Simulation summary

C14H12F4I2N2 (space group P21/c); rVV10 (remark: doubtful); electron band mass 2.42 m_e
wurtzite MgSe (space group P6₃mc), uniaxially strained by -1.5% along [112̄0]; GLLB-SC; electron band mass 0.24 m_e
tetragonal Lu₂MoO₆ (lutetium molybdenum oxide) (space group I4̄2m); mTASK; electron band mass 3.69 m_e
triclinic C₇H₇IN₂S (space group P1̄), at a pressure of 2 GPa; LDA; electron band mass 2.72 m_e